BeC2H6 [Ibam, no. 72] by BSE on r2SCAN -> linear dichroism of the Be K edge 17.400 Mb, depth of the Be K edge's first peak under the conduction band by the Bethe-Salpeter equation 1.7 eV